HSE06-D3(BJ)//r²SCAN+rVV10 with a CCSD(T) cluster correction gives the etch step (*O)2Si(CH3)2 + HF(g) + H2O(g) → (*O)2SiF(CH3) + CH4(g) + H2O(g) (HF replacing CH3, with H2O as the proton's relay) on amorphous SiO2 slab with 4.1 Si-bound CH3 groups per nm² of surface (Si site, starting coordination 2 O (1.64, 1.65 Å) + 2 C (1.84, 1.85 Å), rupture of the 1.85 Å bond, lateral cell area 1.45 nm²) (remark: not checked against measurements; one patch of a glass that a learned potential made; one site of one small amorphous model) a co-adsorption energy of both molecules before reaction (negative if bound) of -0.99 eV.